Simulation summary

compound	symmetry	theory	result
Ir3Mn	P2/m, monoclinic	r2SCAN	density 18.64 g/cm3; average nearest-neighbour interatomic distance 2.700 Å; lattice constant a 4.661 Å; unit-cell parameter b 2.729 Å; lattice parameter c 4.676 Å; ∠(a, c) of the conventional cell 108.9 degrees
W3NbS2Se6	P3m1, trigonal	rVV10	C33 58.18 GPa; C44 12.21 GPa; ν_VRH 0.254
Al2Mg2CaN4	Cm, monoclinic	GW (G0W0 from r2SCAN)	theoretical electronic band gap 3.70 eV
AlScO3	P21/m, monoclinic	PBEsol	theoretical electronic band gap 4.90 eV